- amorphous InGaZnO4 with an O vacancy, quenched at a rate of 3 K/ps: HISS (remark: a learned potential made the glass; not checked against measurements) σ_sites of the minimum single-hop vacancy hopping barrier, q = +2 0.47 eV